ordered Ga₀.₁₂₅Al₀.₈₇₅N (Cm), tin atom occupying a gallium lattice site, an ordered alloy; DD-RSH-CAM (remark: this method missed its lab check); maximum stable charge state 1 e; lower end of the stable charge-state range -1 e
monoclinic ZrO₂, palladium atom occupying a zirconium lattice site; DD-RSH-CAM (remark: a further charge may be stable); maximum stable charge state 0.00 e; lower end of the stable charge-state range -4 e